Calculated properties

RbSH (rubidium hydrogen sulfide) (#87) / r²SCAN+rVV10 / net spin moment 0.0 Bohr magnetons per atom
Ra3La4O9 (#9) / r2SCAN / K0 65 GPa
Cu16In7SbO32 (#5) / r2SCAN / K0 160 GPa
ordered Sr1.5Ca0.5NI (#8), start: r²SCAN / GW (G0W0 from r²SCAN) / calculated Eg 3.1 eV
SrRhGa6 (#123) / r2SCAN / net spin moment 0.0 Bohr magnetons per atom
Ni7B3 (P63mc), interstitial Si / r2SCAN / change in total cell magnetisation on addition of one silicon atom 0.00 Bohr magnetons
chalcopyrite silver gallium telluride / the study of doping limits (r²SCAN, against HSE06's band edges) / depth of the n-type pinning level below the bottom of the conduction band 0.31 eV / EF − EV at the p-type doping limit -0.31 eV / lower of the two doping limits, each measured into the gap from its band edge -0.31 eV
ordered AgGaSe1.5S0.5 (#5), Ni(Ga) / the study of a defect (r²SCAN, against HSE06's band edges) / ΔHf of the defect at EF = E_VBM + Eg/2 in its most favorable growth limit 0.67 eV
TaAl2 (#62) / r2SCAN / square root of the Fermi-surface average of v_F² 4.86 10⁵ m/s / ħω_p,a 4.04 eV / unscreened plasma frequency along b 4.33 eV / ωp (E ∥ c) 3.38 eV
Ag2MgGeS4 (#82) / HSE06 / heat of formation -0.7 eV per atom
LiRhBi2 (#63) / r2SCAN / net spin moment 0.0 Bohr magnetons per atom
Cu8Cd3RhSn4Te8Se8 (#44) / r²SCAN+rVV10 / largest site-resolved magnetic moment 0.45 Bohr magnetons / Js 0.00 T / abs(P(EF)) 0.00 % / lowest energy among non-FM spin configurations, referenced to FM -21 meV per magnetic atom
SmNiSi2 (Cmcm) / r2SCAN / mean formation energy of a set of vacancies 1.90 eV
RbEr(SeO3)Cl2 (#14) / r2SCAN / rigidity modulus 14 GPa / Young's modulus E 37 GPa
NiSO4 (nickel(II) sulfate) (#63) / HSE06 / calculated Eg^dir 5.32 eV
V5SiC2 (#63), (001)-oriented surface / r2SCAN / WF 4.1 eV